Computed values

Formula & Space group & Case & Functional & Remark & Result \\
\hline
bare (0001) surface of α-Al$_{2}$O$_{3}$ & - & surface O atom (bonded to H and 3 Al; 0.1 Å below the adsorbate-free surface's top heavy atom) beside reacted HBr (split into Br (on Al) and H (on O)), adsorbed at a surface density of 0.73 × 10¹⁴ per cm² & HSE06 ΔSCF on r2SCAN+rVV10 geometries & its lab check passed, but had no case like this; other products may be lower & core-level O 1s binding energy (from the vacuum level of the adsorbate-free surface, calibrated to one measured line) 537.86 eV; core-level O 1s binding-energy shift (relative to the substrate's own line) 2.62 eV \\
low-density a-InGaZnO$_{4}$ (ρ = 4.75 g/cm³) & - & Ga atom (bonded to 4 O and 1 H; to 5 O without the defect; 2.16 Å from the defect) at an O vacancy holding one H (charge -1; as H on metal; the missing O was bonded to 1 In, 2 Ga and 1 Zn; nearest metals Ga at 1.9 Å, Ga at 2.2 Å, In at 2.3 Å, Ga at 2.9 Å and Zn at 3.0 Å) & DFT (r2SCAN) & not checked against measurements; a learned potential made the glass; metals trap two of the electrons, and in HSE06 such forms are almost never as stable as charge +1; without the cell's charged background, about 0.2 eV higher per unit of positive charge; with the core hole its sign may differ & initial-state Ga 1s binding-energy shift (relative to its element's mean in the defect-free film) -0.23 eV; initial-state Ga 1s binding-energy shift (relative to the same atom without the defect) 0.09 eV \\
the reaction Rh(acac)(CO)2* → Rh(CH3C(O)CHC(CH2)O)(CO)2* + H* on Rh(111) & - & acac: acetylacetonate & rev-vdW-DF2 & this method puts whole depositions too far uphill & reaction energy (each species adsorbed separately) -0.44 eV \\
isolated slab with 8 metal-atom layers built from bulk P21/c HfO$_{2}$ in the (110) orientation & - & H$_{2}$O coverage of 2 per 38 Å² on each side & LDA on r2SCAN+rVV10 geometries & not checked against measurements; sensitive to the arrangement of H & magnitude of the difference between its faces' vacuum levels 0.01 eV \\
amorphous phase of In-Ga-Zn-O with 1:3:6 cation stoichiometry & - & O atom (bonded to 1 Ga and 2 Zn; 2.92 Å from the defect) at an O vacancy holding one H (charge +1; as H on metal; the missing O was bonded to 1 Ga and 3 Zn; nearest metals Zn at 1.8 Å, Zn at 1.9 Å, Zn at 2.3 Å, Ga at 2.8 Å and Zn at 3.3 Å) & HSE06 on r2SCAN geometries & such values missed their lab check; a learned potential made the glass & quadrupole coupling C_Q of ¹⁷O 5.25 MHz \\
0.5 ML O(3-fold hollow)/Mo(110)-(2×1) & - & surface Mo atom (bonded to O, H and 10 Mo; 1.2 Å below the adsorbate-free surface's top heavy atom; one of 2 alike) beside reacted SiH3(NMe2) (split into C2H8NSi (on Mo and O) and H (on Mo)), adsorbed at a surface density of 0.89 × 10¹⁴ per cm² & RPBE ΔSCF on r2SCAN+rVV10 geometries & its lab check passed, but had no case like this; other products may be lower & core-level Mo 3d5/2 binding energy (from the Fermi level, calibrated to one measured line) 227.99 eV; core-level Mo 3d5/2 binding-energy shift (relative to the substrate's own line) 0.09 eV \\
ligand dissociation Al(N(CH$_{3}$)$_{2}$)2F(ad) → Al(N(CH$_{3}$)$_{2}$)F(ad) + N(CH$_{3}$)$_{2}$(ad) on RuAl(100) (Al-terminated) & - & - & RPBE//rev-vdW-DF2 & this method puts whole depositions too far uphill & reaction energy (each species adsorbed separately) 0.95 eV \\
Si & - & C interstitial defect next to a H interstitial defect, spin-polarized, total moment 0 μB at charge state +1 and 1 μB at charge state 0 & DFT (r2SCAN) & - & mass-weighted displacement ΔQ between the charge states (+1/0) 1.91 amu^½ Å; largest displacement of an atom between the charge states (+1/0) 0.33 Å \\
Ru(0001), with a quarter layer of O in hcp hollows (2×2) & - & C atom (bonded to 3 H and N; one of 8 alike) of intact adsorbed Mo(NMe2)4, coverage 0.99 per nm² & r2SCAN ΔSCF on r2SCAN+rVV10 geometries & its lab check passed, but had no case like this; partly dissociated, with a bond stretched by over 18% & core-level C 1s binding energy (from the Fermi level, calibrated to one measured line) 284.92 eV \\
alpha-N$_{4}$Si$_{3}$ & - & B interstitial defect & DFT (r2SCAN) & the guest may have taken a host atom's site & Bader charge of the B atom (defect charge +1) 2.25 e \\
pair of neutral N and Y atoms in vacuum & - & spin treatment: unrestricted, state: lowest found & scalar-relativistic MP2 & unlike r2SCAN's & net number of unpaired spins (0.7 Å apart) 0.00; net number of unpaired spins (0.8 Å apart) 0.00 \\
uncharged aqueous species [Hf(H$_{2}$PO$_{2}$)(OH)$_{3}$(H$_{2}$O)$_{2}$] & - & distorted octahedral, singlet, ligand bound by 1 O; ligand, in any protonation state: hypophosphite & ωB97M-V/SMD//B3LYP-D4 with no outer waters & - & intrinsic atomic orbital charge on Hf 1.71 e; intrinsic atomic orbital charge on the H2PO2 ligand -0.57 e; mean intrinsic atomic orbital charge per hydroxide ligand -0.48 e; mean intrinsic atomic orbital charge per water ligand 0.14 e; intrinsic atomic orbital charge on the most positive H 0.438 e \\
adsorbate-free anatase TiO$_{2}$(101) & - & ordered monolayer of the carboxylic acid C19H38O2 (R-COOH → RCOO* + H*, R = octadecyl, H* on a surface anion), grafting density 5.17 molecules/nm², 2 per simulation cell & optB88-vdW on rev-vdW-DF2 geometries & not checked against measurements & reaction energy per molecule (from the uncoated surface and the gas, negative if favourable) -3.40 eV \\
quartz (O$_{2}$Si) & P3$_{2}$21 & F dopant on an O site next to a Si vacancy, defect charge of -3 & DFT (r2SCAN) & such values missed their lab check; an unsure alignment & initial-state O 1s binding-energy shift from the perfect crystal (one atom 3.0 Å from the defect's centre, the higher in value of 2 sorts there) -2.09 eV; initial-state O 1s binding-energy shift from the perfect crystal (one atom 4.2 Å from the defect's centre) -2.73 eV; initial-state O 1s binding-energy shift from the perfect crystal (one atom 4.4 Å from the defect's centre) -5.29 eV; initial-state O 1s binding-energy shift from the perfect crystal (one atom 4.6 Å from the defect's centre) -2.49 eV; initial-state O 1s binding-energy shift from the perfect crystal (one atom 4.8 Å from the defect's centre) -2.33 eV; initial-state O 1s binding-energy shift from the perfect crystal (one atom 6.0 Å from the defect's centre) -3.04 eV \\
Li/Ti co-substituted AlN in the layered hexagonal phase, kept flat, with cation-site fractions of 4.17% and 8.33%, respectively & - & zero pressure, one Al$_{42}$Ti$_{4}$Li$_{2}$N$_{48}$ SQS & r2SCAN+rVV10 & not checked against measurements & energy relative to the wurtzite phase 137.5 meV per formula unit \\
CNTi$_{2}$ & I4$_{1}$/amd & H interstitial defect, in equilibrium with H$_{2}$ at 1 bar, compound phases excluded & RPBE on rescaled r2SCAN geometries & not checked against measurements & log10 of the solubility in H atoms per host atom (100 °C) -27.3; log10 of the solubility in H atoms per host atom (400 °C) -16.7; log10 of the solubility in H atoms per host atom (800 °C) -11.8 \\
bare copper(111) & - & reaction [C4H9O3P]H* + Hf(NMe2)4 → [C4H9O3P]Hf(NMe2)3* + HNMe2 (Hf(NMe2)4 = tetrakis(dimethylamido)hafnium) at a full inhibitor layer of butylphosphonic acid (bound by BuPO3H2 → PC4H10O3* + ½ H2; 5.4 per nm²), 1.48 nm² supercell & optB88-vdW//r2SCAN+rVV10 & not checked against measurements; from a constrained structure, not a true saddle & transition-state energy (relative to the separated reactants) 1.81 eV; activation barrier (from the adsorbed state) 2.56 eV \\
[CoBr(H$_{2}$O)$_{5}$]+ in aqueous media & - & geometry: octahedral, multiplicity: 4 & B3LYP-D4/C-PCM with no outer waters & - & bond length from Co to Br 2.541 Å; shortest bond length from Co to water 2.134 Å; longest bond length from Co to water 2.151 Å \\
a-Ga-Zn-O (cation ratio Ga:Zn = 1:2) & - & Zn atom (neighbours O at 1.94, 1.98, 2.06 and 2.17 Å; nearest metal Zn at 2.72 Å; 5.45 Å from the defect) at an O vacancy holding one H (charge 0; as H on metal; the missing O was bonded to 1 Ga and 3 Zn; nearest metals Zn at 1.7 Å, Zn at 1.9 Å, Zn at 2.3 Å, Ga at 2.7 Å and Zn at 3.3 Å) & LAK on r2SCAN geometries & not checked against measurements; a learned potential made the glass; the isotropic part lacks core polarization; this form is never the stable one in HSE06 & isotropic ⁶⁷Zn hyperfine coupling 18.8 MHz; principal ⁶⁷Zn hyperfine value (smallest in size) 17.8 MHz; principal ⁶⁷Zn hyperfine value (middle in size) 18.0 MHz; principal ⁶⁷Zn hyperfine value (largest in size) 20.6 MHz \\
gas-phase reaction WCl5 + B(OH)(OSiH3)2 → W(OB(OSiH3)2)Cl4 + HCl & - & second reactant: a molecular model of boron's hydroxyl; surface modeled: silica & ωB97X-D3(BJ) & - & W-O distance (new bond in the first product) 1.80 Å; W-O Mayer bond order (new bond in the first product) 1.24; Hirshfeld charge on the W in the first product 0.61 e; H-Cl distance (new bond in the second product) 1.28 Å; H-Cl Mayer bond order (new bond in the second product) 0.99 \\
reaction Ni(Cp)* → Ni* + (Cp)* on Al/Ni-terminated NiAl(110) precovered with 2.4 Ni(Cp) per nm² & - & surface cell area 1.64 nm² & RPBE//rev-vdW-DF2 & the barrier may be too high, as the path starts above the reactants' lowest state; the saddle has no imaginary mode on a rigid slab; a lower path may have been missed; DFT didn't follow the whole path & activation barrier from the adsorbed reactant 1.33 eV; reverse activation barrier from the separately adsorbed products 0.26 eV \\
a-In-Ga-O (cation ratio In:Ga = 2:1) & - & O atom (bonded to 2 In and 1 Ga; to 1 In and 2 Ga without the defect; 3.71 Å from the defect) at an O vacancy (charge 0; the missing O was bonded to 1 In and 2 Ga; nearest metals In at 1.7 Å, Ga at 1.8 Å, Ga at 2.5 Å, Ga at 3.3 Å and In at 3.4 Å) & HSE06 on r2SCAN geometries & such values missed their lab check; a learned potential made the glass; includes a lasting rearrangement of the glass & quadrupole coupling C_Q of ¹⁷O 6.76 MHz \\
amorphous phase of In-Ga-Zn-O with 2:1:1 cation stoichiometry & - & O atom (bonded to 1 In, 2 Ga and 1 Zn; 3.65 Å from the defect) at interstitial H (charge -1; as a hydroxyl; nearest metals Ga at 2.4 Å, Ga at 2.7 Å, In at 2.7 Å, Ga at 2.8 Å and Ga at 3.1 Å) & DFT (r2SCAN) & such values missed their lab check; a learned potential made the glass; the structure isn't a minimum in HSE06; it may ionize in a larger cell; metals trap two of the electrons, and in HSE06 such forms are almost never as stable as charge +1 & quadrupole coupling C_Q of ¹⁷O -1.94 MHz; field-gradient asymmetry η 0.85 \\
AlH$_{3}$Cl/W(110) adsorption system & - & - & r2SCAN+rVV10//rev-vdW-DF2 & the same calculation in rev-vdW-DF2 missed its lab check & formation energy (against Al(s), HCl(g) and H2(g)) -4.56 eV \\
Ta_W–H_ad complex in free-standing monolayer 2H-WS$_{2}$ & - & - & hybrid DFT (HSE06) & a charge is only barely stable & most stable charge with Fermi level in mid gap 0.00 e; highest stable charge 0.00 e; lowest stable charge -1 e \\
the gas-phase dissociative ionization e⁻ + CrO2F → CrO2⁺ + F + 2 e⁻ & - & - & ωB97M-V//ωB97X-D3(BJ) & not checked against measurements; the double hybrid and the other functionals disagree & thermochemical threshold energy at 0 K 14.65 eV \\
gas-phase reaction CH3CH2SH + cyclo[CH2SiH2CH2SiH2] → CH3CH2SSiH2CH2SiH2CH3 & - & second reactant: a molecular model of a carbosilane ring of two Si; surface modeled: a low-k organosilicate & transition-state theory with Eckart tunneling on r2SCAN-D4//ωB97X-D3(BJ) & not checked against measurements & log10 of the rate constant in cm³ molecule⁻¹ s⁻¹ (100 °C, high-pressure limit) -35.3; log10 of the rate constant in cm³ molecule⁻¹ s⁻¹ (200 °C, high-pressure limit) -31.1; log10 of the rate constant in cm³ molecule⁻¹ s⁻¹ (300 °C, high-pressure limit) -28.2; log10 of the rate constant in cm³ molecule⁻¹ s⁻¹ (400 °C, high-pressure limit) -26.2 \\
an isolated pair of neutral Na and Kr atoms & - & lowest electronic state found, spin-unrestricted & scalar-relativistic r2SCAN & - & net number of unpaired spins (0.2 Å apart) 3; net number of unpaired spins (0.25 Å apart) 3; net number of unpaired spins (0.3 Å apart) 3; net number of unpaired spins (0.35 Å apart) 1; net number of unpaired spins (0.4 Å apart) 1; net number of unpaired spins (0.45 Å apart) 1 \\
an isolated pair of neutral Nb and Hg atoms & - & lowest electronic state found, classical scattering by the repulsive part of the potential, by centre-of-mass energy & scalar-relativistic CCSD(T) & not checked against measurements & momentum-transfer cross section (at 100 eV) 5.45 Å²; momentum-transfer cross section (at 300 eV) 3.50 Å² \\
pair of neutral Li and Cr atoms in vacuum & - & pair energy minus the sum of the isolated-atom energies, lowest state found & scalar-relativistic Hartree-Fock & not checked against measurements & interaction energy (0.3 Å apart) 704.6 eV; interaction energy (0.35 Å apart) 481.4 eV; interaction energy (0.4 Å apart) 340.7 eV; interaction energy (0.45 Å apart) 249.3 eV; interaction energy (0.5 Å apart) 188.1 eV; interaction energy (0.6 Å apart) 114.5 eV \\
the gas-phase ion-pair formation e⁻ + MoCl2(NH2) → MoCl2⁺ + NH2⁻ + e⁻ & - & - & ωB97M-V//ωB97X-D3(BJ) & not checked against measurements & thermochemical threshold energy at 0 K 11.65 eV \\
amorphous In-Ga-Zn oxide (In:Ga:Zn = 1:3:2) & - & O atom (neighbours Ga at 1.86 Å (which has 3 O), Ga at 1.89 Å (4 O), In at 2.24 Å (5 O); 3.12 Å from the defect) at an O vacancy (charge +1; the missing O was bonded to 1 In, 1 Ga and 1 Zn; nearest metals Ga at 1.7 Å, Zn at 2.0 Å, In at 2.5 Å, Ga at 3.1 Å and In at 3.5 Å) & LAK on r2SCAN geometries & not checked against measurements; a learned potential made the glass; this form is never the stable one in HSE06 & isotropic ¹⁷O hyperfine coupling -51.5 MHz; principal ¹⁷O hyperfine value (smallest in size) -37.5 MHz; principal ¹⁷O hyperfine value (middle in size) -38.0 MHz; principal ¹⁷O hyperfine value (largest in size) -78.9 MHz \\